DFT results

diamond cubic Si (Fd-3m, cubic), defect pair of substitutional indium and the carbon interstitial, spin-polarized, total moment 1 μB at charge state 0 and 0 μB at charge state -1 by DFT (r2SCAN) (remark: from an extrapolated curve; such barriers missed their lab check, and real ones can be far lower) => classical capture barrier from the configuration-coordinate curves (hole capture at charge -1) 0.64 eV
α-Al2O3, germanium substituting for aluminum, spin-polarized, total moment 0 μB at charge state -1 and 1 μB at charge state -2 by HISS (remark: one charge is never the lowest (negative U); such barriers missed their lab check, and real ones can be far lower) => classical capture barrier from the configuration-coordinate curves (electron capture at charge -1) 0.14 eV